DFT results

Compound  Space group  Method  Result
KCuSbBr6  C2  r2SCAN+U+rVV10  magnitude of the Cu spin magnetic moment with spin-orbit coupling 0.50 μ_B
tetragonal NbV₄Ir₅  P4/mmm, tetragonal  r²SCAN  magnitude of the V spin magnetic moment with spin-orbit coupling 0.74 μ_B
rhombohedral NiTi₃Sn₂(PO₄)₆  R3, rhombohedral  r2SCAN+U  magnitude of the Ni spin magnetic moment with spin-orbit coupling 1.72 μ_B; total spin moment (SOC included) 2.00 μB per formula unit
Tl2OsF6  P-3m1  r²SCAN  magnitude of the Os spin magnetic moment with spin-orbit coupling 0.94 μ_B
orthorhombic CmClF₂  Cmcm, orthorhombic  r²SCAN  magnitude of the Cm spin magnetic moment with spin-orbit coupling 6.32 μ_B; total spin moment (SOC included) 6.84 μB per formula unit
Am(BF4)2  C2/m  r²SCAN  magnitude of the Am spin magnetic moment with spin-orbit coupling 6.31 μ_B; total spin moment (SOC included) 6.87 μB per formula unit
orthorhombic TiTaB  Cmcm, orthorhombic  r²SCAN  magnitude of the Ti spin magnetic moment with spin-orbit coupling 0.56 μ_B; total spin moment (SOC included) 0.88 μB per formula unit
tetragonal Rb₂PuO₄  I4/mmm, tetragonal  r2SCAN+U  magnitude of the Pu spin magnetic moment with spin-orbit coupling 1.70 μ_B
cubic MnTeSe  F-43m, cubic  r²SCAN  magnitude of the Mn spin magnetic moment with spin-orbit coupling 3.41 μ_B; magnitude of the Te spin magnetic moment with spin-orbit coupling 0.29 μ_B
orthorhombic Cr₂RhIr₅  Amm2, orthorhombic  r²SCAN  magnitude of the Cr spin magnetic moment with spin-orbit coupling 2.03 μ_B; magnitude of the Rh spin magnetic moment with spin-orbit coupling 0.32 μ_B; magnitude of the Ir spin magnetic moment with spin-orbit coupling 0.33 μ_B; total spin moment (SOC included) 2.09 μB per formula unit
cubic LiPuRuRh  F-43m, cubic  r²SCAN  magnitude of the Pu spin magnetic moment with spin-orbit coupling 4.08 μ_B; magnitude of the Ru spin magnetic moment with spin-orbit coupling 0.63 μ_B; magnitude of the Rh spin magnetic moment with spin-orbit coupling 0.30 μ_B; total spin moment (SOC included) 3.78 μB per formula unit
monoclinic KCm₂NbO₆  C2/m, monoclinic  r²SCAN  magnitude of the Cm spin magnetic moment with spin-orbit coupling 6.20 μ_B
monoclinic Na₃NpF₇  Cm, monoclinic  r2SCAN+U  magnitude of the Np spin magnetic moment with spin-orbit coupling 2.45 μ_B; total spin moment (SOC included) 2.86 μB per formula unit
rhombohedral Rb₃Pu₃NbS₈  R-3m, rhombohedral  r2SCAN+rVV10  magnitude of the Pu spin magnetic moment with spin-orbit coupling 4.50 μ_B; magnitude of the Nb spin magnetic moment with spin-orbit coupling 0.78 μ_B; total spin moment (SOC included) 15.54 μB per formula unit
monoclinic Ni(NH₃)₆(I₃)₂  C2/c, monoclinic  r2SCAN+U+rVV10  magnitude of the Ni spin magnetic moment with spin-orbit coupling 1.69 μ_B
monoclinic CuP₂TeO₈  P2₁/m, monoclinic  r2SCAN+U  magnitude of the Cu spin magnetic moment with spin-orbit coupling 0.74 μ_B
cubic Li₄PbCu₃F₁₂  Im-3, cubic  r2SCAN+U  magnitude of the Cu spin magnetic moment with spin-orbit coupling 0.79 μ_B; total spin moment (SOC included) 3.00 μB per formula unit
monoclinic Li₂HgPuCl₈  P2/m, monoclinic  r2SCAN+U  magnitude of the Pu spin magnetic moment with spin-orbit coupling 3.67 μ_B; total spin moment (SOC included) 3.86 μB per formula unit
tetragonal Mg₂MnPt₉  P4/mmm, tetragonal  r²SCAN  magnitude of the Mn spin magnetic moment with spin-orbit coupling 4.03 μ_B; total spin moment (SOC included) 4.03 μB per formula unit
tetragonal NaPuW₂O₈  I-4, tetragonal  r2SCAN+U  magnitude of the Pu spin magnetic moment with spin-orbit coupling 4.31 μ_B; total spin moment (SOC included) 4.84 μB per formula unit
monoclinic PbMnCr₂O₈  C2/m, monoclinic  r2SCAN+U  magnitude of the Mn spin magnetic moment with spin-orbit coupling 4.04 μ_B
monoclinic Fe₂Rh₆Ir  C2/m, monoclinic  r²SCAN  magnitude of the Fe spin magnetic moment with spin-orbit coupling 3.27 μ_B
tetragonal Ba₂LaCu₂TaO₈  P4/mmm, tetragonal  r²SCAN  magnitude of the Cu spin magnetic moment with spin-orbit coupling 0.51 μ_B
trigonal AlUTiO₆  P-31c, trigonal  r2SCAN+U  magnitude of the U spin magnetic moment with spin-orbit coupling 0.86 μ_B
MnFe2SnC  C2/m  r²SCAN  magnitude of the Mn spin magnetic moment with spin-orbit coupling 2.85 μ_B; magnitude of the Fe spin magnetic moment with spin-orbit coupling 2.33 μ_B
tetragonal AgPdPtF₆  P4₂nm, tetragonal  r²SCAN  magnitude of the Pd spin magnetic moment with spin-orbit coupling 0.90 μ_B; total spin moment (SOC included) 0.99 μB per formula unit
monoclinic V₂Pd₆Pt  C2/m, monoclinic  r²SCAN  magnitude of the V spin magnetic moment with spin-orbit coupling 1.59 μ_B
monoclinic Na₃AgU₂Se₆  C2/m, monoclinic  r2SCAN+rVV10  magnitude of the U spin magnetic moment with spin-orbit coupling 1.89 μ_B; total spin moment (SOC included) 3.78 μB per formula unit
orthorhombic Ti₃TaMn₄  Pmmm, orthorhombic  r²SCAN  magnitude of the Ta spin magnetic moment with spin-orbit coupling 0.29 μ_B; total spin moment (SOC included) 2.56 μB per formula unit
BiFe2ScO6  R3  r2SCAN+U  magnitude of the Fe spin magnetic moment with spin-orbit coupling 3.90 μ_B
triclinic BaSn₂VCl₈  P-1, triclinic  r2SCAN+U+rVV10  magnitude of the V spin magnetic moment with spin-orbit coupling 2.47 μ_B
monoclinic Li₃U₂ZrS₆  C2/m, monoclinic  r²SCAN  magnitude of the U spin magnetic moment with spin-orbit coupling 2.17 μ_B